| formula | space group | functional | result |
|---|---|---|---|
| La2TlGe2 | P4/mbm | r²SCAN | electron occupation of the 6p subshell per thallium atom 1.7; E_F-referenced center of mass of the occupied Tl 6p partial DOS -2.13 eV; electron occupation of the 4s subshell per germanium atom 1.4; E_F-referenced center of mass of the occupied Ge 4s partial DOS -8.10 eV; electron occupation of the 4p subshell per germanium atom 2.8; E_F-referenced center of mass of the occupied Ge 4p partial DOS -2.10 eV |
| orthorhombic Al5Pd3Y2 | Ibam | r²SCAN | volume-normalized absorption cross section of a small nanosphere in water (400–700 nm) 19 μm²/μm³; volume-normalized absorption cross section of a small nanosphere in water (700–1350 nm) 5.7 μm²/μm³ |
| LiPaTiO5 | C2/c | r²SCAN | hole effective mass along [101] 3.0 m_e; b-axis hole mass m_h,b 6.1 m_e; m*_h (13° off [10−1]) 6.6 m_e |
| monoclinic SnZr2Tl2Se6 | C2/m | r2SCAN with spin–orbit coupling | spin splitting of the valence band 0.00 meV; valence-band linear Rashba/Dresselhaus spin-splitting coefficient 0.00 eV Å; spin-orbit-induced spin splitting in the conduction band 0.00 meV; CB spin-splitting coefficient α 0.00 eV Å |
| monoclinic Cu3AsSeS3 | Cm | r²SCAN | ratio of bulk to shear moduli (K/G) 2.35; longitudinal sound velocity 5.01 km s⁻¹; v_t 2.61 km s⁻¹; average sound velocity 2.92 km s⁻¹; characteristic Debye temperature Θ 327 K; minimum lattice thermal conductivity κ_min 0.80 W/m-K |
| Mg9InGa2 | P4/mmm | r²SCAN | principal component of the electric field gradient at the indium site -0.19 ×10²¹ V/m²; EFG asymmetry (In) 0.00; In quadrupolar coupling constant C_Q (absolute value) 3.50 MHz; highest nuclear quadrupole resonance frequency of indium 0.583 MHz; principal component of the electric field gradient at the gallium site -0.02 ×10²¹ V/m² |
| UFeAl | Amm2 | r²SCAN | electron occupation of the 3p subshell per aluminum atom 2.0; E_F-referenced center of mass of the occupied Al 3p partial DOS -2.76 eV |
| monoclinic PtSr2Si2 | C2/m | r²SCAN | unscreened plasma energy of the conduction electrons 3.45 eV; minimum Drude plasma frequency over polarization directions 1.81 eV; ħω of the lowest plasmon 13.22 eV; solar absorptance α_s (opaque) 52 %; visible transmittance T_vis at a film thickness of 10 nm 39 %; spectral width of the hyperbolic regime 0.00 eV |